First-principles data

Formula; System; Functional; Remark; Result
Si (001) (2×1 phase, H-capped elsewhere); "band of the Ge-H stretch of GeH bonded to Ge and two Si (2 modes per cell) at the reacting site after the step Cl* + H* → HCl(g) (with one atom from each of two neighbouring top atoms that aren't dimerised (GeH-Cl and GeH-H); each site atom also has an outer H), A_cell = 2.4 nm²"; PBEsol; "not checked against measurements; the product may have lower forms"; infrared intensity (per cell, field normal to the surface) 41 km/mol
α-cristobalite SiO2(101) with 4.9 single silanols per nm²; band of the antisymmetric N-H stretch of NH2 bonded to Hf and N (one mode per cell) at the reacting site after the step O-HfCl3* + N2H4 → O-HfCl2(NHNH2)* + HCl (earlier: HfCl4 binds at O-H and loses Cl as HCl), 1.6 nm² cell; rev-vdW-DF2; "not checked against measurements; the product may have lower forms"; infrared intensity (per cell, field normal to the surface) 4.0 km/mol
AlN(10-10) with NH2 and H coadsorbed one per site on all first-layer Al and N atoms respectively; band of the antisymmetric N-H stretch of hydrogen-bonded NH2 bonded to Al (one mode per cell) at the reacting site after the step N-H* + Hf(NMe2)4 → N-Hf(NMe2)3* + HNMe2, A_cell = 0.9 nm²; PBEsol; "not checked against measurements; the product may have lower forms; rough, from few k-points"; infrared intensity (per cell, summed over both in-plane directions) 93 km/mol
hydroxylated α-Al2O3(0001) surface with 15.3 bridging OH groups per nm²; "band of the antisymmetric Al-O stretch of OH bonded to two Al (mixed with the skeletal bend at Al bonded to six O; bend of OH bonded to two Al; one mode per cell) at the reacting site after the step O-H* + O-HfCl3* → (O)2HfCl2* + HCl (earlier: HfCl4 binds at O-H and loses Cl as HCl), A_cell = 1.4 nm²"; PBEsol; "not checked against measurements; the product may have lower forms; less sure, as it couples to atoms that were held; rough, from few k-points"; infrared intensity (per cell, summed over both in-plane directions) 670 km/mol